SrPbGe2O6 (Fm-3m), -1.5% uniaxial strain along [111] by SCAN0 → computed minimum vertical band gap 3.103 eV
C4H4FN3O (P2_1/c, #14), external pressure of 4 GPa by PBEsol+D3(BJ) → computed minimum vertical band gap 3.129 eV
33R-SiC, +1.2% (10-10) biaxial strain by HSE06 hybrid DFT → computed minimum vertical band gap 4.125 eV; vs experiment: unstrained SiC (cubic, F-43m): smallest direct gap 6.0 eV (300 K)
hafnium tantalum tungsten oxide HfTa2WO10 (P4, #75), external pressure of 10 GPa by HSE06 hybrid DFT → computed minimum vertical band gap 3.405 eV, median optical excitation energy 9.677 eV
potassium silver mercury sulfide KAgHgS2 (C2/m, #12), +3% (010) biaxial strain by DFT-LDA → computed minimum vertical band gap 0.260 eV
Ge1 O4 Si1 (P-42_1m, #113), -1.6% (100) biaxial strain by DFT (PBEsol) → computed minimum vertical band gap 3.296 eV
Ca3HfTiO7 (I4mm) by GW (G₀W₀@HSE06) → computed minimum vertical band gap 4.375 eV
O7 P2 Zn2 (P2_1/c, #14) by HSE06 hybrid DFT → computed minimum vertical band gap 6.320 eV